Computed values

compound	case	theory	remark	quadrupolar coupling C_Q(²H) [MHz]	electric field gradient asymmetry parameter
amorphous InGaZnO4	H atom (of a hydroxyl; nearest O at 0.976 and 2.19 Å; its O has Ga at 1.95 Å (which has 4 O), Ga at 1.95 Å (5 O)) at interstitial H (charge -1; as a hydroxyl; nearest metals Ga at 2.4 Å, Ga at 2.5 Å, Zn at 2.8 Å, Ga at 2.9 Å and Ga at 3.1 Å)	HSE06 on r2SCAN geometries	such values missed their lab check, which had only other elements; a learned potential made the glass; metals trap two of the electrons, and in HSE06 such forms are almost never as stable as charge +1	0.267	0.09